DFT results

r2SCAN meta-GGA predicts that Ca2Zr3O8 in C2/m has a first-step mass uptake from ice of 4.3 %.